Simulation summary

Within r²SCAN, Bi(Te) in AgAlCd2Te4 (space group I-42m) (1 in 16) is found to have a lattice constant a of 6.472 Å, a lattice constant c of 12.65 Å, a mean distance from the doped site to its 4 nearest neighbours of 2.828 Å and a change in volume per atom of 0.500 %. BSi2As (space group I-42d) was studied in r²SCAN (remark: doubtful: the gap is so narrow that the bands may be inverted), where its electron effective mass equals 0.29 electron masses. Within GGA-PBEsol, Ag(Mo) (site 1 of 2) in beta′-molybdenum trioxide (1 in 8) is found to have a net spin moment of the cell of 1 μB and a largest spin moment on one atom of 0.425 μB. Within GGA-PBEsol, HfO8SiSn2 (space group Immm) is found to have a mean electronic relative permittivity of 4.399 and a long-wavelength refractive index (mean over directions) of 2.098.